compound & symmetry & theory & calculated energy band gap [eV] \\
\hline
Zr2Zn3 & Fdd2 & HSE06 & 0.00 \\